First-principles data

crystal; space group; functional; remark; top zone-centre optical mode [cm^-1]
AgCo3; Pmmm; EAM (force field); without LO-TO splitting; 277
TiSiO4; P-3m1, #164; rigid-ion Morse (force field); without LO-TO splitting; 1113